First-principles data

SiGe (F-43m) with Mn on 1.56% of the Ge sites (3.7×10²⁰ cm⁻³), ordered alloy, periodic array of neutral dopants, at the undoped r2SCAN lattice, no spin-orbit coupling / LAK on r2SCAN geometries (remark: not checked against measurements; its carriers are neither clearly free nor bound; the valence band edge is ill-defined) / theoretical mean energy of the lowest majority-spin impurity band in the gap above the valence band edge: 0.08 eV / theoretical bottom of the lowest majority-spin impurity band in the gap, above the valence band edge: -0.05 eV / theoretical EIB,top − E_VBM for the lowest majority-spin in-gap impurity band: 0.58 eV / fractional occupation of the lowest-energy majority-spin impurity band in the gap: 91 % / PDOS weight on Mn of the lowest majority-spin in-gap impurity state: 31 % / share on Mn's neighbours of the lowest majority-spin impurity band in the gap: 24 %
monoclinic Ga₂O₃ (β phase, C2/m) with a substitutional V density of 6.3×10²⁰/cm³ (1.67% of the Ga lattice sites), periodic array of neutral dopants, site beside 6 O, at the undoped r2SCAN lattice, no spin-orbit coupling / r2SCAN (remark: not checked against measurements) / theoretical mean energy of the lowest majority-spin impurity band in the gap above the valence band edge: 2.01 eV / theoretical bottom of the lowest majority-spin impurity band in the gap, above the valence band edge: 2.01 eV / theoretical EIB,top − E_VBM for the lowest majority-spin in-gap impurity band: 2.01 eV / fractional occupation of the lowest-energy majority-spin impurity band in the gap: 100 % / PDOS weight on V of the lowest majority-spin in-gap impurity state: 87 % / share on V's neighbours of the lowest majority-spin impurity band in the gap: 7 %
cubic BN (F-43m) with a 3.12% Ge fraction on the N sublattice (2.7×10²¹ cm⁻³), periodic array of neutral dopants, at the undoped r2SCAN lattice, site symmetry 3m, no spin-orbit coupling / r2SCAN (remark: not checked against measurements; another form is close in energy, and other methods may prefer it) / theoretical mean energy of the lowest majority-spin impurity band in the gap above the valence band edge: 1.62 eV / theoretical bottom of the lowest majority-spin impurity band in the gap, above the valence band edge: 1.37 eV / theoretical EIB,top − E_VBM for the lowest majority-spin in-gap impurity band: 2.01 eV / fractional occupation of the lowest-energy majority-spin impurity band in the gap: 100 % / PDOS weight on Ge of the lowest majority-spin in-gap impurity state: 33 % / share on Ge's neighbours of the lowest majority-spin impurity band in the gap: 28 %
GaN (hexagonal, P63mc) with 6.25% Sn occupancy on the N site (2.7×10²¹ cm⁻³), periodic array of neutral dopants, at the undoped r2SCAN lattice, no spin-orbit coupling / LAK on r2SCAN geometries (remark: not checked against measurements) / theoretical mean energy of the lowest majority-spin impurity band in the gap above the valence band edge: 0.89 eV / theoretical bottom of the lowest majority-spin impurity band in the gap, above the valence band edge: 0.24 eV / theoretical EIB,top − E_VBM for the lowest majority-spin in-gap impurity band: 1.29 eV / fractional occupation of the lowest-energy majority-spin impurity band in the gap: 100 % / PDOS weight on Sn of the lowest majority-spin in-gap impurity state: 36 % / share on Sn's neighbours of the lowest majority-spin impurity band in the gap: 30 %
Tl-doped 3C-SiC (F-43m) with 3.12% of the C sites substituted (1.5×10²¹ cm⁻³), periodic array of neutral dopants, at the undoped r2SCAN lattice, no spin-orbit coupling / TASK on r2SCAN geometries (remark: not checked against measurements) / theoretical mean energy of the lowest majority-spin impurity band in the gap above the valence band edge: 1.47 eV / theoretical bottom of the lowest majority-spin impurity band in the gap, above the valence band edge: 1.31 eV / theoretical EIB,top − E_VBM for the lowest majority-spin in-gap impurity band: 1.81 eV / fractional occupation of the lowest-energy majority-spin impurity band in the gap: 100 % / PDOS weight on Tl of the lowest majority-spin in-gap impurity state: 31 % / share on Tl's neighbours of the lowest majority-spin impurity band in the gap: 25 %